First-principles data

rev-vdW-DF2 predicts that SiCl4 adsorbed on Si-terminated tetragonal WSi2(112) precovered with 14.5 F per nm² (1.24 nm² cell) (remark: the surface itself rearranges; the layer rearranges into a lower form than its reference; the layer has a lower arrangement that the search missed; may include a further rebuilding of the surface) has a maximum Cl–Si bond distance in the adsorbate of 2.04 Å.
rev-vdW-DF2 gives a SiHCl3 adsorbate on Si-terminated TaSi2(10-12) bearing 7.9 Br atoms nm⁻² (1.53 nm² cell) (remark: the surface itself rearranges; the layer has a lower arrangement that the search missed; may include a further rebuilding of the surface) a maximum Cl–Si bond distance in the adsorbate of 2.05 Å and a silicon–hydrogen bond length in the adsorbate of 1.48 Å.